Simulation summary

formula; case; theory; remark; r(projectile–nearest atom) at t = 452.4 fs [Å]
initially clean Si(100)-p(2×2) buckled-dimer surface with Cl at a coverage of 10.2 × 10¹⁴ cm⁻²; one impact of a neutral 25 eV Ar atom, normal incidence, impact parameters 1.95 Å to Cl (1.1 Å deep) and 1.75 Å to Si (4.3 Å deep), slab at 0 K, depth measured from the topmost host atom, positive inward; r2SCAN molecular dynamics; one trajectory, not a mean; 3.91